Simulation summary

the gas-phase reaction MoOCl4 + Si(OH)2(OSiH3)2 → Mo(OSi(OH)(OSiH3)2)(OH)Cl4, second reactant: a molecular model of a geminal silanol; surface modeled: silica / transition-state theory with Eckart tunneling on PBE0-D3(BJ)//ωB97X-D3(BJ) (ωB97X-V for some structures) (remark: not checked against measurements) / log10 of the rate constant in cm³ molecule⁻¹ s⁻¹ (100 °C, high-pressure limit) -27.8 / log10 of the rate constant in cm³ molecule⁻¹ s⁻¹ (200 °C, high-pressure limit) -25.5 / log10 of the rate constant in cm³ molecule⁻¹ s⁻¹ (300 °C, high-pressure limit) -23.9 / log10 of the rate constant in cm³ molecule⁻¹ s⁻¹ (400 °C, high-pressure limit) -22.8
gas-phase reaction of RhCl(PF₃) with N₂H₄ giving the oxidative-addition product Rh(NH₂)₂Cl(PF₃) / transition-state theory with Eckart tunneling on ωB97M-V//ωB97X-D3(BJ) (remark: this method missed its lab check on rates; needs a change of spin, so may be far slower; may be far slower at low pressure; a path in another spin may be far faster) / log10 of the rate constant in cm³ molecule⁻¹ s⁻¹ (100 °C, triplet path, high-pressure limit) -23.0 / log10 of the rate constant in cm³ molecule⁻¹ s⁻¹ (200 °C, triplet path, high-pressure limit) -21.2 / log10 of the rate constant in cm³ molecule⁻¹ s⁻¹ (300 °C, triplet path, high-pressure limit) -19.9 / log10 of the rate constant in cm³ molecule⁻¹ s⁻¹ (400 °C, triplet path, high-pressure limit) -18.9
gas-phase abstraction reaction of MoOF₄ with CH₃ to give MoOF₃ and CH₃F / transition-state theory with Eckart tunneling on PW6B95-D3(BJ)//ωB97X-D3(BJ) (remark: not checked against measurements) / log10 of the rate constant in cm³ molecule⁻¹ s⁻¹ (100 °C, high-pressure limit) -14.8 / log10 of the rate constant in cm³ molecule⁻¹ s⁻¹ (200 °C, high-pressure limit) -14.3 / log10 of the rate constant in cm³ molecule⁻¹ s⁻¹ (300 °C, high-pressure limit) -13.9 / log10 of the rate constant in cm³ molecule⁻¹ s⁻¹ (400 °C, high-pressure limit) -13.6
the gas-phase ligand exchange Ir(CH2CHCH2)(CO)3 + SiH2Cl2 → IrCl(CO)3 + SiH2ClCH2CHCH2 / transition-state theory with Eckart tunneling on PW6B95-D3(BJ)//ωB97X-D3(BJ) (remark: not checked against measurements; part of the path wasn't followed, so the barrier may be higher) / log10 of the rate constant in cm³ molecule⁻¹ s⁻¹ (100 °C, high-pressure limit) -29.5 / log10 of the rate constant in cm³ molecule⁻¹ s⁻¹ (200 °C, high-pressure limit) -26.5 / log10 of the rate constant in cm³ molecule⁻¹ s⁻¹ (300 °C, high-pressure limit) -24.5 / log10 of the rate constant in cm³ molecule⁻¹ s⁻¹ (400 °C, high-pressure limit) -23.1
gas-phase silyl group transfer between HfF₄ and SiH₄ producing Hf(SiH₃)F₃ and HF / transition-state theory with Eckart tunneling on CCSD(T)//ωB97X-D3(BJ) (remark: not checked against measurements; its basis overbinds saddles with such heavy atoms, so the barrier is probably too low) / log10 of the rate constant in cm³ molecule⁻¹ s⁻¹ (100 °C, high-pressure limit) -41.0 / log10 of the rate constant in cm³ molecule⁻¹ s⁻¹ (200 °C, high-pressure limit) -34.8 / log10 of the rate constant in cm³ molecule⁻¹ s⁻¹ (300 °C, high-pressure limit) -30.8 / log10 of the rate constant in cm³ molecule⁻¹ s⁻¹ (400 °C, high-pressure limit) -27.9
exchange reaction IrF₆(g) + BCl₃(g) → IrClF₅(g) + BCl₂F(g) / transition-state theory with Eckart tunneling on PBE0-D3(BJ)//ωB97X-D3(BJ) (remark: not checked against measurements; strong spin-orbit coupling is left out) / log10 of the rate constant in cm³ molecule⁻¹ s⁻¹ (100 °C, high-pressure limit) -25.9 / log10 of the rate constant in cm³ molecule⁻¹ s⁻¹ (200 °C, high-pressure limit) -23.3 / log10 of the rate constant in cm³ molecule⁻¹ s⁻¹ (300 °C, high-pressure limit) -21.6 / log10 of the rate constant in cm³ molecule⁻¹ s⁻¹ (400 °C, high-pressure limit) -20.4
NH₃ oxidative addition at the (acac)Rh fragment to form (acac)RhH(NH₂) in the gas phase, acac: acetylacetonate / transition-state theory with Eckart tunneling on PBE0-D3(BJ)//ωB97X-D3(BJ) (remark: the same calculation in ωB97M-V missed its lab check on rates; a ground state's spin is unsure; needs a change of spin, so may be far slower; may be far slower at low pressure) / log10 of the rate constant in cm³ molecule⁻¹ s⁻¹ (100 °C, singlet path, high-pressure limit) -13.1 / log10 of the rate constant in cm³ molecule⁻¹ s⁻¹ (200 °C, singlet path, high-pressure limit) -13.3 / log10 of the rate constant in cm³ molecule⁻¹ s⁻¹ (300 °C, singlet path, high-pressure limit) -13.3 / log10 of the rate constant in cm³ molecule⁻¹ s⁻¹ (400 °C, singlet path, high-pressure limit) -13.4
the gas-phase protolysis SiF4 + N2H4 → SiF3NHNH2 + HF / transition-state theory with Eckart tunneling on ωB97M-V//ωB97X-D3(BJ) (remark: this method missed its lab check on rates) / log10 of the rate constant in cm³ molecule⁻¹ s⁻¹ (100 °C, high-pressure limit) -27.8 / log10 of the rate constant in cm³ molecule⁻¹ s⁻¹ (200 °C, high-pressure limit) -24.7 / log10 of the rate constant in cm³ molecule⁻¹ s⁻¹ (300 °C, high-pressure limit) -22.7 / log10 of the rate constant in cm³ molecule⁻¹ s⁻¹ (400 °C, high-pressure limit) -21.3
gas-phase reaction HfCp2Cl2 + SiH(OSiH3)3 → Hf(Si(OSiH3)3)CpCl2 + CpH, second reactant: a molecular model of a hydride; surface modeled: silica / transition-state theory with Eckart tunneling on ωB97M-V//ωB97X-D3(BJ) (remark: not checked against measurements) / log10 of the rate constant in cm³ molecule⁻¹ s⁻¹ (100 °C, high-pressure limit) -50.7 / log10 of the rate constant in cm³ molecule⁻¹ s⁻¹ (200 °C, high-pressure limit) -43.5 / log10 of the rate constant in cm³ molecule⁻¹ s⁻¹ (300 °C, high-pressure limit) -38.7 / log10 of the rate constant in cm³ molecule⁻¹ s⁻¹ (400 °C, high-pressure limit) -35.4
gas-phase reaction WF6 + Si(CH3)(OSiH3)3 → W(CH3)F5 + SiF(OSiH3)3, second reactant: a molecular model of a methyl; surface modeled: a low-k organosilicate / transition-state theory with Eckart tunneling on PBE0-D3(BJ)//ωB97X-D3(BJ) (remark: not checked against measurements) / log10 of the rate constant in cm³ molecule⁻¹ s⁻¹ (100 °C, high-pressure limit) -47.3 / log10 of the rate constant in cm³ molecule⁻¹ s⁻¹ (200 °C, high-pressure limit) -40.8 / log10 of the rate constant in cm³ molecule⁻¹ s⁻¹ (300 °C, high-pressure limit) -36.5 / log10 of the rate constant in cm³ molecule⁻¹ s⁻¹ (400 °C, high-pressure limit) -33.4
gas-phase ligand exchange Cu(dmap)2 + SiH2Cl2 → Cu(dmap)Cl + SiH2ClOCH(CH2N(CH3)2)(CH3), dmap: 1-dimethylamino-2-propoxide / transition-state theory with Eckart tunneling on ωB97M-V//ωB97X-D3(BJ) (remark: not checked against measurements; overstated, as the saddle lies below the reactants) / log10 of the rate constant in cm³ molecule⁻¹ s⁻¹ (100 °C, high-pressure limit) -10.0 / log10 of the rate constant in cm³ molecule⁻¹ s⁻¹ (200 °C, high-pressure limit) -11.1 / log10 of the rate constant in cm³ molecule⁻¹ s⁻¹ (300 °C, high-pressure limit) -12.0 / log10 of the rate constant in cm³ molecule⁻¹ s⁻¹ (400 °C, high-pressure limit) -12.6
the gas-phase ligand exchange Co(CH2CHCH2)(CO)3 + SiH3N(CH3)2 → Co(N(CH3)2)(CO)3 + SiH3CH2CHCH2 / transition-state theory with Eckart tunneling on r²SCAN-D4//ωB97X-D3(BJ) (remark: not checked against measurements; needs a change of spin, so may be far slower) / log10 of the rate constant in cm³ molecule⁻¹ s⁻¹ (100 °C, triplet path, high-pressure limit) -49.0 / log10 of the rate constant in cm³ molecule⁻¹ s⁻¹ (200 °C, triplet path, high-pressure limit) -41.7 / log10 of the rate constant in cm³ molecule⁻¹ s⁻¹ (300 °C, triplet path, high-pressure limit) -36.9 / log10 of the rate constant in cm³ molecule⁻¹ s⁻¹ (400 °C, triplet path, high-pressure limit) -33.5
gas-phase protolysis Ir(Me-amd)(CO)2 + N2H4 → Ir(NH2NH)(CO)2 + HMe-amd, HMe-amd: N,N'-dimethylacetamidine, Me-amd: N,N'-dimethylacetamidinate / transition-state theory with Eckart tunneling on r²SCAN-D4//ωB97X-D3(BJ) (remark: the same calculation in ωB97M-V missed its lab check on rates; overstated, as the saddle lies below the reactants) / log10 of the rate constant in cm³ molecule⁻¹ s⁻¹ (100 °C, high-pressure limit) -16.0 / log10 of the rate constant in cm³ molecule⁻¹ s⁻¹ (200 °C, high-pressure limit) -14.3 / log10 of the rate constant in cm³ molecule⁻¹ s⁻¹ (300 °C, high-pressure limit) -13.3 / log10 of the rate constant in cm³ molecule⁻¹ s⁻¹ (400 °C, high-pressure limit) -13.1
gas-phase silylation Ru(Me-amd)2(CO)2 + SiH4 → Ru(Me-amd)(SiH3)(CO)2 + HMe-amd, HMe-amd: N,N'-dimethylacetamidine, Me-amd: N,N'-dimethylacetamidinate / transition-state theory with Eckart tunneling on PW6B95-D3(BJ)//ωB97X-D3(BJ) (remark: not checked against measurements) / log10 of the rate constant in cm³ molecule⁻¹ s⁻¹ (100 °C, high-pressure limit) -23.4 / log10 of the rate constant in cm³ molecule⁻¹ s⁻¹ (200 °C, high-pressure limit) -21.5 / log10 of the rate constant in cm³ molecule⁻¹ s⁻¹ (300 °C, high-pressure limit) -20.2 / log10 of the rate constant in cm³ molecule⁻¹ s⁻¹ (400 °C, high-pressure limit) -19.2
the gas-phase ligand exchange AlH(CH3)2 + SiCl4 → AlH(CH3)Cl + SiCl3CH3 / transition-state theory with Eckart tunneling on r²SCAN-D4//ωB97X-D3(BJ) (remark: not checked against measurements) / log10 of the rate constant in cm³ molecule⁻¹ s⁻¹ (100 °C, high-pressure limit) -26.1 / log10 of the rate constant in cm³ molecule⁻¹ s⁻¹ (200 °C, high-pressure limit) -23.8 / log10 of the rate constant in cm³ molecule⁻¹ s⁻¹ (300 °C, high-pressure limit) -22.3 / log10 of the rate constant in cm³ molecule⁻¹ s⁻¹ (400 °C, high-pressure limit) -21.2
protolytic elimination of HCl from BCl₃ + HCOOH to form BCl₂OCHO in the gas phase / transition-state theory with Eckart tunneling on CCSD(T)//ωB97X-D3(BJ) (remark: the same calculation in ωB97M-V missed its lab check on rates; overstated, as the saddle lies below the reactants) / log10 of the rate constant in cm³ molecule⁻¹ s⁻¹ (100 °C, high-pressure limit) -14.6 / log10 of the rate constant in cm³ molecule⁻¹ s⁻¹ (200 °C, high-pressure limit) -14.5 / log10 of the rate constant in cm³ molecule⁻¹ s⁻¹ (300 °C, high-pressure limit) -14.4 / log10 of the rate constant in cm³ molecule⁻¹ s⁻¹ (400 °C, high-pressure limit) -14.3